Simulation summary

formula, symmetry, system, theory, calculated bandgap [eV], experiment
Hf3SSe2Te3, R3, "sheet, 2 layers", HSE06+D3(BJ), 0.41, -
AsCd4ISe2, "I-42m, no. 121", "(100) facet, 9.3 Å thick film", DFT-r2SCAN, 1.51, -
SSe3Sn2, "P2/m, no. 10", "2D sheet, 2-layer slab", DFT-HSE06, 1.53, -
Ir5Rh4, "I4/mmm, no. 139", -, OFR2, 0.00, -
Ba7Bi2GaO2, "I4/mmm, no. 139", "(100) facet, 7.9 Å thick film", DFT-r2SCAN, 0.00, -
AlLaMgPd2, "P4/nmm, no. 129", -, DFT-PBEsol, 0.00, -
AlGaSe4Zn, "Imma, no. 74", -, GW (G₀W₀@HSE06), 1.67, -
AlPd8, -, "slab cut parallel to the (001) plane, with a thickness of about 8 Å", DFT-HSE06, 0.00, -
Al2RhTa, "P4/mmm, no. 123", "(110) facet, 8.3 Å thick film", HSEsol, 0.00, -
BaGeMg, "P4/nmm, no. 129", -, HSE12, 0.00, -
Au7Cu2, "P-62m, no. 189", "(10-10) facet, 20.0 Å thick film", DFT-HSE06, 0.00, -
Mo4TaTi, "Cmmm, no. 65", "(010) facet, 19.1 Å thick film", DFT-HSE06, 0.00, -
Mg2GeO4, Pbam, "(010) surface, 18.0 Å film", DFT-HSE06, 5.16, "Mg2GeO4 (spinel, Fd-3m): optical gap = 5.1 eV (film, spectroscopic ellipsometry)"
PbYbZn, -, "slab cut parallel to the (10-10) plane, ca. 8 Å thick, outermost zinc exchanged for cadmium", HSE12, 0.00, -
O4TiW, "P21, no. 4", "(001) facet, 10.1 Å thick film", HISS+SOC, 0.90, -
O6PbSnTi2, "Amm2, no. 38", -, DD-RSH-CAM, 2.89, -